Calculated properties

According to DFT-LDA, an Al-for-Si substitution in CrSiTe₃ (chromium silicon tritelluride) in #148 (site fraction 1/6) (remark: doubtful: it includes the strain energy of another functional's geometry) has a substitution energy of -0.13 eV.